With DFT-r2SCAN, we obtain for cubic PaUPt2 (space group F-43m, cubic) a density of 18.75 g/cm³, an energy above competing phases of 37 meV/atom, a cohesive energy of 6.67 eV/atom and a states at Fermi level of 0.67 per eV per atom.

Calculations on tetragonal LiPdBe (space group P4/nmm, tetragonal) with DFT-r2SCAN yield a density of 5.09 g/cm³, an energy above competing phases of 25 meV/atom, a cohesive energy of 3.53 eV/atom and a states at Fermi level of 0.31 per eV per atom.

With r2SCAN+rVV10, we obtain for cubic perovskite rubidium germanium bromide a density of 4.07 g/cm³, an energy above competing phases of 26 meV/atom and a cohesive energy of 3.03 eV/atom.

Calculations on CaPt2Ge2 (space group I4/mmm) with DFT-r2SCAN yield a density of 10.08 g/cm³, a cohesive energy of 5.02 eV/atom and a states at Fermi level of 0.47 per eV per atom.

Calculations on tetragonal Ac2NiCoO6 (space group P4/mmm, tetragonal) with r2SCAN+U yield a density of 9.25 g/cm³, an energy above competing phases of 6 meV/atom and a states at Fermi level of 0.09 per eV per atom.

With r2SCAN+rVV10, we obtain for orthorhombic Sc2CF2 (space group Pmmn, orthorhombic) a density of 3.61 g/cm³, an energy above competing phases of 66 meV/atom and a cohesive energy of 6.25 eV/atom.

Calculations on cubic calcium nitride hydride (space group Fd-3m, cubic) with DFT-PBE yield a density of 2.45 g/cm³, an energy above competing phases of -39 meV/atom and a cohesive energy of 3.63 eV/atom.

Calculations on Ho3Hg (space group Pnma) with DFT-PBE yield a density of 9.96 g/cm³, an energy above competing phases of 28 meV/atom and a states at Fermi level of 1.04 per eV per atom.

Calculations on tetragonal CoCr2O6 (space group P4_2/mnm, tetragonal) with r2SCAN+U yield a density of 5.22 g/cm³, an energy above competing phases of 69 meV/atom and a states at Fermi level of 0.14 per eV per atom.

With DFT-r2SCAN, we obtain for rhombohedral Na2SnB3 (space group R-3m, rhombohedral) a density of 3.17 g/cm³, an energy above competing phases of 96 meV/atom and a cohesive energy of 4.07 eV/atom.

With optB86b-vdW, we obtain for monoclinic PdTa2Se6 (space group C2/m, monoclinic) a density of 7.84 g/cm³, an energy above competing phases of -18 meV/atom and a states at Fermi level of 0.18 per eV per atom.

Calculations on monoclinic NaV2SiO6 (space group C2, monoclinic) with r2SCAN+U yield a density of 3.61 g/cm³.